Simulation summary

formula  case  theory  remark  quadrupole coupling C_Q of ¹⁷O [MHz]
amorphous InGaZnO4 of low density (4.75 g/cm³)  O atom (bonded to 3 In and 1 Zn; 3.34 Å from the defect) at an O vacancy (charge +2; the missing O was bonded to 1 In, 1 Ga and 1 Zn; nearest metals Zn at 2.3 Å, In at 3.3 Å, Ga at 3.3 Å and In at 3.6 Å)  HSE06 on r²SCAN geometries  such values missed their lab check; a learned potential made the glass  2.96